{"formula": "(11-20) V4AuAlC2 surface", "sg": "P-6m2", "case": "4.3 Å film", "xc": "EV93", "electronic density of states near the Fermi level (within about 0.2 eV) [states/eV per atom]": 0.583}
{"formula": "Cd5S2SeTe2", "sg": "Cm", "case": "neutral Se_S defect (site 1 of 2), 30-atom cell", "xc": "DFT-HSE06", "calculated largest eigenvalue gap in the neighborhood of the Fermi level [eV]": 1.316, "calculated energy gap between occupied and unoccupied states [eV]": 1.316}
{"formula": "(0001) Ag8Cu surface", "sg": "P-31m", "case": "13.9 Å film", "xc": "SevenNet-l3i5 (machine-learned potential)", "surface energy [J/m^2]": 0.66}
{"formula": "IrInO4", "sg": "I4_1md", "case": "neutral Ir_In defect, 24-atom cell, from the pure elements", "xc": "vdW-DF-cx", "energy of formation [eV]": 1.02}